DFT results

- cyclo[CH(SiCl3)CHCHCHCH] adsorbed on Si-terminated NiSi2(111): r2SCAN+rVV10//rev-vdW-DF2 (remark: the same calculation in rev-vdW-DF2 missed its lab check) E_ads (negative if bound) -1.65 eV, formation energy ΔE_f with respect to gaseous HCl, SiH4, CH4 and H2 2.43 eV
- InMe3 adsorbed on amorphous Si3N4 with 4.3 NH2 and 4.3 NH per nm², coverage 0.86 per nm², intact: RPBE-D3//r2SCAN+rVV10 (remark: not checked against measurements; one small patch, and a learned potential made the glass; the surface is metastable, as it has a lower form; at best metastable, as a reacted form is lower in r2SCAN+rVV10) adsorption energy E_ads (negative = exothermic) -1.08 eV
- HfCl4 adsorbed on bare tetragonal SrTiO3(001), SrO-ended, coverage 0.83 per nm², intact: HSE06-D3//r2SCAN+rVV10 (remark: not checked against measurements; the real surface's reconstruction is left out; a bond of the surface opens) adsorption energy E_ads (negative = exothermic) -5.00 eV
- CH3OH adsorbed on Ir(111) precovered with 11.6 F per nm², 1.03 nm² cell: r2SCAN+rVV10//rev-vdW-DF2 (remark: the same calculation in rev-vdW-DF2 missed its lab check on clean surfaces) E_ads (negative if bound) -2.25 eV, ΔΔE_ads vs. clean surface (positive = weaker binding) -1.35 eV
- AsH3 adsorbed on hydroxylated monoclinic HfO2(-111), with 2.3 terminal OH and 2.3 bridging OH per nm², coverage 0.76 per nm², intact: HSE06-D3//r2SCAN+rVV10 (remark: not checked against measurements) adsorption energy E_ads (negative = exothermic) -0.81 eV
- AlMeCl2 adsorbed on amorphous Al2O3 with 7.2 OH per nm², coverage 0.90 per nm², intact: r2SCAN+rVV10 (remark: not checked against measurements; one small patch, and a learned potential made the glass; counts from the monomer, though the vapour can be largely dimers; the surface is metastable, as it has a lower form) adsorption energy E_ads (negative = exothermic) -2.48 eV
- NH3 adsorbed on H-terminated Si(100)-(2×1) with one H per dimer atom, 0.85 intact molecules per nm²: RPA+rSE@PBEsol//r2SCAN+rVV10 (remark: not checked against measurements) adsorption energy E_ads (negative = exothermic) -0.28 eV
- CH3C(CH2)OH adsorbed on Si-terminated MnP-type RhSi(011) (axes b < a < c): RPBE//rev-vdW-DF2 (remark: the same calculation in rev-vdW-DF2 missed its lab check) E_ads (negative if bound) -0.26 eV, formation energy (gas-phase references: CH4, H2O, H2) 3.46 eV
- CF3COOH on Mo(110) bearing a (2×1) half layer of O at threefold sites, 0.89 intact molecules per nm²: vdW-DF2 (remark: not checked against measurements; at best metastable, as a reacted form is lower in r2SCAN+rVV10) adsorption energy E_ads (negative = exothermic) -0.73 eV
- HCl adsorbed on bare diamond(100), with symmetric dimers (2×1), coverage 0.99 per nm², intact: RPA@PBEsol//r2SCAN+rVV10 (remark: not checked against measurements; at best metastable, as a reacted form is lower in r2SCAN+rVV10) adsorption energy E_ads (negative = exothermic) -0.04 eV
- O* on clean InP(110), coverage of 0.68 nm⁻²: RPBE-D3//r2SCAN+rVV10 (remark: the same calculation in r2SCAN+rVV10 missed its lab check) adsorption energy E_ads (negative = exothermic) -4.58 eV, adsorption energy relative to ½ O2 -1.68 eV
- (CH3)2NNH2 adsorbed on Ru(0001) precovered with 1.3 dmbd per nm², 1.59 nm² cell, dmbd: 2,3-dimethylbutadiene: r2SCAN+rVV10//rev-vdW-DF2 (remark: the same calculation in rev-vdW-DF2 missed its lab check on clean surfaces) E_ads (negative if bound) -1.69 eV
- C2H4 on unpassivated AlN(10-10), 1.08 intact molecules per nm²: RPBE-D3//r2SCAN+rVV10 (remark: not checked against measurements) adsorption energy E_ads (negative = exothermic) -1.50 eV
- cyclo[CH(CH3)CH2CH2CH2CH2] adsorbed on Sc/Si-terminated ScSi(010) (axes c < a < b): optB88-vdW//rev-vdW-DF2 (remark: the same calculation in rev-vdW-DF2 missed its lab check) E_ads (negative if bound) -0.75 eV, formation energy ΔE_f with respect to gaseous CH4 and H2 3.28 eV
- AlMe2(OiPr) adsorbed on hydroxylated wurtzite ZnO(10-10), with 3.0 terminal OH, 3.0 bridging OH and 3.0 H2O per nm², 0.75 intact molecules per nm²: RPBE-D3//r2SCAN+rVV10 (remark: not checked against measurements; counts from the monomer, though the vapour can be largely dimers) adsorption energy E_ads (negative = exothermic) -1.92 eV
- aniline adsorbed on bare Ge(100), with buckled dimers (p(2×2)), coverage 0.78 per nm², intact: ωB97M-V//r2SCAN+rVV10 (remark: the same calculation in r2SCAN+rVV10 missed its lab check) adsorption energy E_ads (negative = exothermic) -1.45 eV